According to r2SCAN+rVV10, NaGdCl4 (space group P-1) has a ρ of 3.59 g/cm³, an energy above the convex hull of competing phases of 8 meV/atom and a cohesive energy of the solid of 4.28 eV atom⁻¹.

At the DFT (r2SCAN) level, the Ca-Al compound Ca2Al7 (space group R-3m) shows a ρ of 2.46 g/cm³, an energy above the convex hull of competing phases of 23 meV/atom, a cohesive energy of the solid of 3.48 eV atom⁻¹ and a DOS at the Fermi level of 0.40 per eV per atom.

According to DFT (r2SCAN), iron chromium oxide (FeCrO3) (space group R-3) has a ρ of 5.26 g/cm³, an energy above the convex hull of competing phases of 10 meV/atom and a cohesive energy of the solid of 5.39 eV atom⁻¹. Experiment gives FeCrO3 (R-3c) a density of 5 g/cm³.

According to DFT (r2SCAN), thorium magnesium silicide (ThMg2Si2) (space group P4/mmm) has a ρ of 5.41 g/cm³, an energy above the convex hull of competing phases of -19 meV/atom, a cohesive energy of the solid of 4.19 eV atom⁻¹ and a DOS at the Fermi level of 0.36 per eV per atom.

According to vdW-DF3-opt2, bismuth indium sulfide (BiInS) (space group C2/m) has a ρ of 6.71 g/cm³ and an energy above the convex hull of competing phases of 52 meV/atom.

At the DFT (r2SCAN) level, Ba9Sc2Si6O24 (space group R-3) shows a ρ of 5.03 g/cm³, an energy above the convex hull of competing phases of -4 meV/atom and a cohesive energy of the solid of 6.32 eV atom⁻¹.

At the DFT (r2SCAN) level, marcasite-type FeP2 (space group Pnnm) shows a ρ of 5.19 g/cm³, an energy above the convex hull of competing phases of -37 meV/atom and a cohesive energy of the solid of 4.25 eV atom⁻¹. In experiments on it, the density is 5.12 g/cm³ (X-ray).

At the DFT (r2SCAN) level, Zr2NbH6 (space group I4/mmm) shows a ρ of 5.96 g/cm³, an energy above the convex hull of competing phases of 1 meV/atom, a cohesive energy of the solid of 4.05 eV atom⁻¹ and a DOS at the Fermi level of 0.36 per eV per atom.

According to DFT (r2SCAN), EuAuGa (space group Pnma) has a ρ of 10.37 g/cm³, an energy above the convex hull of competing phases of 21 meV/atom, a cohesive energy of the solid of 3.59 eV atom⁻¹ and a DOS at the Fermi level of 0.70 per eV per atom.

According to DFT (r2SCAN), yttrium cobalt aluminum germanide (Y2CoAl4Ge2) (space group I4/mmm) has a ρ of 4.95 g/cm³, an energy above the convex hull of competing phases of -53 meV/atom, a cohesive energy of the solid of 4.59 eV atom⁻¹ and a DOS at the Fermi level of 0.20 per eV per atom.

At the DFT (r2SCAN) level, the Au-Bi compound Au2Bi3 (space group P63/mmc) shows a ρ of 12.34 g/cm³, an energy above the convex hull of competing phases of 28 meV/atom, a cohesive energy of the solid of 2.72 eV atom⁻¹ and a DOS at the Fermi level of 0.37 per eV per atom.

According to r2SCAN+rVV10, tin selenide (Sn3Se4) (space group Pbam) has a ρ of 5.58 g/cm³, an energy above the convex hull of competing phases of 36 meV/atom, a cohesive energy of the solid of 3.46 eV atom⁻¹ and a DOS at the Fermi level of 0.09 per eV per atom.

According to r2SCAN+rVV10, Cd3Se2S (space group Cc) has a ρ of 5.36 g/cm³, an energy above the convex hull of competing phases of 3 meV/atom and a cohesive energy of the solid of 2.81 eV atom⁻¹.

At the DFT (PBEsol) level, NiAs-type nickel bismuthide shows a ρ of 11.79 g/cm³, an energy above the convex hull of competing phases of 4 meV/atom and a DOS at the Fermi level of 0.65 per eV per atom.

According to DFT (r2SCAN), Ba5OS4 (space group I4) has a ρ of 4.45 g/cm³, an energy above the convex hull of competing phases of 60 meV/atom and a cohesive energy of the solid of 4.92 eV atom⁻¹.

At the r2SCAN+rVV10 level, CuGa2AsTe2 (space group I-4m2) shows a ρ of 5.82 g/cm³, an energy above the convex hull of competing phases of 17 meV/atom and a cohesive energy of the solid of 3.39 eV atom⁻¹.

According to DFT (r2SCAN), the Fe-Cd compound Fe3Cd2 (space group R-3m) has a ρ of 8.19 g/cm³, an energy above the convex hull of competing phases of 249 meV/atom, a cohesive energy of the solid of 2.98 eV atom⁻¹ and a DOS at the Fermi level of 0.47 per eV per atom.

According to r2SCAN+rVV10, sodium barium phosphide (Na4Ba3P4) (space group Immm) has a ρ of 3.69 g/cm³, an energy above the convex hull of competing phases of -4 meV/atom and a cohesive energy of the solid of 3.22 eV atom⁻¹.

At the DFT (r2SCAN) level, FePt2 (space group I4/mmm) shows a ρ of 17.18 g/cm³, an energy above the convex hull of competing phases of 5 meV/atom, a cohesive energy of the solid of 5.65 eV atom⁻¹ and a DOS at the Fermi level of 0.57 per eV per atom.

According to DFT (r2SCAN), ruthenium iridium oxide (Ru3IrO8) (space group Immm) has a ρ of 8.22 g/cm³, an energy above the convex hull of competing phases of 0 meV/atom, a cohesive energy of the solid of 5.20 eV atom⁻¹ and a DOS at the Fermi level of 0.39 per eV per atom.

At the r2SCAN+rVV10 level, yttrium iodide (space group R-3) shows a ρ of 4.62 g/cm³, an energy above the convex hull of competing phases of -213 meV/atom and a cohesive energy of the solid of 3.80 eV atom⁻¹. Measurements on it find a density of 4.62 g/cm³ (trigonal) and a cohesive energy of 3.46 eV per atom (heats of formation).

At the DFT (r2SCAN) level, uranium zirconium carbide (UZrC2) (space group R-3m) shows a ρ of 10.25 g/cm³, an energy above the convex hull of competing phases of 10 meV/atom, a cohesive energy of the solid of 7.23 eV atom⁻¹ and a DOS at the Fermi level of 0.55 per eV per atom.

According to DFT (r2SCAN), palladium vanadium oxide (Pd2V8O15) (space group C2/c) has a ρ of 5.55 g/cm³ and a cohesive energy of the solid of 5.74 eV atom⁻¹.

According to r2SCAN+D4, sulfur (space group Pbcn) has a ρ of 2.05 g/cm³ and an energy above the convex hull of competing phases of 17 meV/atom. As measured, it has a density of 2.016 g/cm³ (S20).